DFT results

ZrCoSi2 in P4/mmm was studied in PET-OMat-S (machine-learned potential), where its bulk modulus equals 133 GPa.
Sn2SiGe3 in P3m1 was studied in SevenNet-l3i5 (machine-learned potential), where its elastic constant C44 equals 15.99 GPa.
ordered W0.5Mo0.5IrCo2 in Amm2 (+1.2% shear strain between [001] and [100]) was studied in GGA-PBEsol, where its density of states within about 0.2 eV of the Fermi level equals 0.793 states/eV per atom, its spin polarisation near the Fermi level equals 8.25 %, its largest spin moment on one atom equals 0.531 μB, its energy relative to the unstrained cell equals 0.729 meV/atom and its shear stress equals 1.572 GPa.
Within GGA-PBE, a sheet of CdSiS3 is found to have a density of states at the Fermi level of 0.328 states/eV per atom.
Within GGA-PBE, TlPb2 in P6/mmm (remark: doubtful) is found to have a mean Fermi velocity of 9.525 10⁵ m/s.
Within GGA-PBE, fcc molybdenum is found to have a density of 9.932 g/cm³, a mean distance to the nearest neighbour of 2.831 Å, a lattice constant a of 4.004 Å and a mean distance from the Mo site to its 12 nearest neighbours of 2.831 Å. Experiment gives Mo (cubic, Im-3m) a density of 10.2 g/cm³.
ordered RbCl0.5Br0.5 in P4/mmm (+1.5% biaxial strain in the (001) plane) was studied in GGA-PBEsol, where its mean electronic relative permittivity equals 2.717, its long-wavelength refractive index (mean over directions) equals 1.648 and its birefringence (extraordinary less ordinary index) equals -0.006.
MnCrAl2 in Fm-3m was studied in r²SCAN+rVV10, where its net moment equals 1.18 μB/atom.